Task: estimate the PBEsol ΔSCF on r2SCAN+rVV10 geometries result for a surface O atom (bonded to H and Si, and to Zr of the adsorbate; level with the adsorbate-free surface's top heavy atom) beside intact adsorbed Zr(OiPr)4 on silanol-terminated SiO2 (α-cristobalite, (101) face) with 4.9 single ≡Si–OH sites per nm² (coverage 0.61 per nm²) (remark: its lab check passed, but had no case like this; at best metastable, as a reacted form is lower).
Answer: O 1s BE (vs. E_vac of the adsorbate-free surface, one-point calibration to experiment) 538.65 eV and XPS chemical shift of O 1s from the substrate component 0.71 eV

Task: estimate the PBEsol ΔSCF on r2SCAN+rVV10 geometries result for a surface O atom (bonded to H and 2 Al, and to Ti of the adsorbate; level with the adsorbate-free surface's top heavy atom) beside the adsorbed product of the step O-H* + O-TiCl3* → (O)2TiCl2* + HCl (earlier: TiCl4 binds at O-H and loses Cl as HCl) on hydroxylated α-Al2O3 (0001) facet with bridge-bonded OH at a surface concentration of 15.3/nm² (coverage 0.73 per nm²) (remark: its lab check passed, but had no case like this; the product may have lower forms).
Answer: O 1s BE (vs. E_vac of the adsorbate-free surface, one-point calibration to experiment) 536.21 eV and XPS chemical shift of O 1s from the substrate component 1.87 eV

Task: estimate the r2SCAN ΔSCF on r2SCAN+rVV10 geometries result for a surface O atom (bonded to 3 Hf, and to Ga of the adsorbate; 3.2 Å below the adsorbate-free surface's top heavy atom) beside intact adsorbed GaMe3 on amorphous HfO2 with 6.7 F per nm² (coverage 0.84 per nm²) (remark: its lab check passed, but had no case like this; one small patch, and a learned potential made the glass; the surface is metastable, as it has a lower form).
Answer: O 1s BE (vs. E_vac of the adsorbate-free surface, one-point calibration to experiment) 536.27 eV, XPS chemical shift of O 1s from the substrate component 0.64 eV, initial-state contribution to the O 1s core-level shift relative to the substrate peak 0.64 eV and O 1s core-level shift from the substrate line (final-state part only) 0.00 eV

Q: What does PBEsol ΔSCF on r2SCAN+rVV10 geometries give for an O atom (in C9H21O3Ti; bonded to C and Ti; one of 2 alike) of the adsorbed product of the step O-H* + Ti(OiPr)4 → O-Ti(OiPr)3* + iPrOH on hydroxylated monoclinic ZrO2(001), with 7.5 bridging OH per nm² (coverage 0.93 per nm²) (remark: its lab check passed, but had no case like this; the product may have lower forms)?
A: The O 1s BE (vs. E_vac of the adsorbate-free surface, one-point calibration to experiment) is 535.90 eV and the XPS chemical shift of O 1s from the substrate component is 0.77 eV.

Q: What does PBEsol ΔSCF on r2SCAN+rVV10 geometries give for an O atom (in C11H20O2; bonded to C, and to Si of the surface; accepting an H bond from O) of reacted 2,2,6,6-tetramethyl-3,5-heptanedione (enol) (inserted into a surface Si-N bond) on amorphous Si3N4 surface with 4.3 NH2 and 4.3 NH groups per nm² (coverage 0.43 per nm²) (remark: its lab check passed, but had no case like this; one small patch, and a learned potential made the glass; the surface is metastable, as it has a lower form; other products may be lower)?
A: The O 1s BE (vs. E_vac of the adsorbate-free surface, one-point calibration to experiment) is 535.76 eV.

Q: What does r2SCAN ΔSCF on r2SCAN+rVV10 geometries give for a surface O atom (bonded to H and Zn, and to Si of the adsorbate; donating an H bond to O; 0.6 Å above the adsorbate-free surface's top heavy atom) beside intact adsorbed SiH2I2 on hydroxyl-terminated wurtzite ZnO(0001) with bridging OH at a surface density of 5.6 nm⁻² (coverage 0.92 per nm²) (remark: its lab check passed, but had no case like this; the slab has an unscreened polarization field; the slab's own field lowers the top's lines by roughly 0.2 eV against the substrate's; at best metastable, as a reacted form is lower; a bond of the surface opens)?
A: The O 1s BE (vs. E_vac of the adsorbate-free surface, one-point calibration to experiment) is 534.83 eV, the XPS chemical shift of O 1s from the substrate component is 1.55 eV and the initial-state contribution to the O 1s core-level shift relative to the substrate peak is 0.50 eV.